Simulation summary

Calculations on Sc2RuPt (P4/mmm) with r²SCAN yield a formation energy of -1.04 eV per atom.

With r²SCAN+rVV10, we obtain for Li₃NbSe₄ (Pmn2₁, No. 31) a formation energy of -1.13 eV per atom.

Calculations on LiIn₂NpBr₆ (P2₁/c, No. 14) with r²SCAN+U yield a formation energy of -1.42 eV per atom.

Calculations on Ba₄AgZr₃O₁₂ (Im3̄m, No. 229) with r²SCAN yield a formation energy of -2.98 eV per atom.